DFT results

When stannite Cu2ZnGeSe4 [I-42m] (+3.6% shear strain between [001] and [100]) is calculated with CHGNet 0.3.0+D3(BJ) (machine-learned potential), the energy relative to the unstrained cell is 0.663 meV/atom and the shear stress is 0.298 GPa. We ran GGA-PBEsol on V$_7$Ir [I4/mmm, No. 139] (remark: without LO-TO splitting) and found that its highest zone-center phonon is 318 cm⁻¹. When cubic CaGeO$_3$ perovskite is calculated with r²SCAN, the highest zone-centre vibration of the computed cell is 899.1 cm⁻¹. When TiCoAl [I4mm, No. 107] (uniaxial strain ∥ [001]: -0.5%) is calculated with r2SCAN+rVV10, the resistivity times mean free path, ρλ (in the basal plane) is 12.24 10⁻¹⁶ Ω m², the resistivity times mean free path, ρλ (along c) is 14.36 10⁻¹⁶ Ω m², the energy relative to the unstrained cell is 0.134 meV/atom and the uniaxial stress, positive in tension is -0.572 GPa.